When ZnSiN2 (space group I-42d) (-1.2% biaxial strain in the (001) plane) is calculated with PET-OMAD-S (machine-learned potential), the energy relative to the unstrained cell is 2.512 meV/atom and the mean in-plane stress, positive in tension is -3.325 GPa.

We ran DFT (PBEsol) on cubic iron(II,III) oxide (ε_[001] = +1.5%, uniaxial) (remark: doubtful) and found that its energy relative to the unstrained cell is 0.599 meV/atom and its uniaxial stress, positive in tension is 1.476 GPa.

We ran rMS-RPBEl on LaAuSe2 (space group C2/m) (-2% biaxial strain in the (001) plane) and found that its energy relative to the unstrained cell is 4.079 meV/atom and its mean in-plane stress, positive in tension is -0.991 GPa.

We ran r2SCAN meta-GGA on wurtzite magnesium telluride (under +4.5% shear between [11-20] and [1-100]) and found that its energy relative to the unstrained cell is 2.763 meV/atom and its shear stress is 0.582 GPa.

When 4H-gallium selenide ([11-20] axis strained by +2%, remaining dimensions unchanged) is calculated with PBEsol+D3, the energy relative to the unstrained cell is 2.552 meV/atom and the uniaxial stress, positive in tension is 1.859 GPa.

We ran SevenNet-l3i5 (machine-learned potential) on β-tin (space group I41/amd) (ε_[100] = +1.5%, uniaxial) and found that its energy relative to the unstrained cell is 0.952 meV/atom and its uniaxial stress, positive in tension is 0.707 GPa.

When Zn6S5Te (space group Cm) (ε_[010] = -1%, uniaxial) is calculated with PET-OMat-S (machine-learned potential), the energy relative to the unstrained cell is 0.508 meV/atom and the uniaxial stress, positive in tension is -0.794 GPa.

We ran MACE-MPA-0 (machine-learned potential) on Mg2Pb3S5 (space group R-3m) (+2% uniaxial strain along [1-100]) and found that its energy relative to the unstrained cell is 1.526 meV/atom and its uniaxial stress, positive in tension is 1.050 GPa.

When Cu3Sn (space group P63/mmc) (biaxially strained by -1.5% in the (11-20) plane) is calculated with DFT-LDA (remark: doubtful), the energy relative to the unstrained cell is 2.920 meV/atom.

We ran MACE-MPA-0 (machine-learned potential) on K2MnCl4Br2 (space group I4/mmm) (biaxially strained by +1.2% in the (001) plane) and found that its energy relative to the unstrained cell is 0.512 meV/atom and its mean in-plane stress, positive in tension is 0.236 GPa.

When rhombohedral aluminum carbide (biaxially strained by +0.75% in the (11-20) plane) is calculated with DFT (PBEsol), the energy relative to the unstrained cell is 1.333 meV/atom and the mean in-plane stress, positive in tension is 2.632 GPa.

We ran PET-OMAD-S+D3(BJ) (machine-learned potential) on AlSCl (space group P3m1) (ε_[1-100] = +1%, uniaxial) and found that its energy relative to the unstrained cell is 0.532 meV/atom and its uniaxial stress, positive in tension is 0.791 GPa.

When NbAs2 (space group C2/m) (+1% biaxial strain in the (001) plane) is calculated with DFT (PBEsol), the energy relative to the unstrained cell is 3.281 meV/atom and the mean in-plane stress, positive in tension is 2.921 GPa.

When molybdenum diphosphide (space group Cmc21) (biaxially strained by +2% in the (100) plane) is calculated with PET-MAD-S 1.6 (machine-learned potential), the energy relative to the unstrained cell is 11.59 meV/atom and the mean in-plane stress, positive in tension is 5.939 GPa.

When Al4NAs3 (space group Amm2) (+2% biaxial strain in the (010) plane) is calculated with HSE06 hybrid DFT, the energy relative to the unstrained cell is 7.949 meV/atom and the mean in-plane stress, positive in tension is 3.255 GPa.

We ran DFT (PBEsol) on CsRb2Ir3S6 (space group Cm) ((001)-plane biaxial strain: +2%, cell clamped out of plane) and found that its energy relative to the unstrained cell is 11.15 meV/atom and its mean in-plane stress, positive in tension is 4.063 GPa.

We ran PET-MAD-S 1.6 (machine-learned potential) on BaSrScNbO6 (space group Cm) (biaxially strained by +1% in the (001) plane) and found that its energy relative to the unstrained cell is 2.364 meV/atom and its mean in-plane stress, positive in tension is 2.782 GPa.

We ran rigid-ion Morse (force field) on perovskite gadolinium scandate (ε_[001] = -2%, uniaxial) and found that its energy relative to the unstrained cell is 3.167 meV/atom and its uniaxial stress, positive in tension is -3.931 GPa.

When B4 magnesium selenide (ε_[11-20] = +1.5%, uniaxial) is calculated with r2SCAN meta-GGA, the energy relative to the unstrained cell is 0.860 meV/atom and the uniaxial stress, positive in tension is 0.707 GPa.

We ran DFT (PBEsol) on BeZnS2 (space group R3m) (+1.6% biaxial strain in the (0001) plane, other dimensions held) and found that its energy relative to the unstrained cell is 4.556 meV/atom and its mean in-plane stress, positive in tension is 3.048 GPa.

We ran DFT (PBEsol) on Ti2PtNiGe2 (space group R3m) ([0001] axis strained by +2%, remaining dimensions unchanged) and found that its energy relative to the unstrained cell is 5.488 meV/atom and its uniaxial stress, positive in tension is 5.400 GPa.

When yttrium dialuminide (space group P6/mmm) (biaxially strained by +1% in the (0001) plane) is calculated with HSE06 hybrid DFT (remark: doubtful), the energy relative to the unstrained cell is 2.529 meV/atom.

When RbKCaH4 (space group I4mm) (under +1.8% shear between [001] and [100]) is calculated with DFT-LDA, the energy relative to the unstrained cell is 0.197 meV/atom and the shear stress is 0.194 GPa.

When ScGaAlN3 (space group Imm2) (biaxially strained by -1% in the (001) plane) is calculated with MACE-MPA-0 (machine-learned potential), the energy relative to the unstrained cell is 2.979 meV/atom and the mean in-plane stress, positive in tension is -4.844 GPa.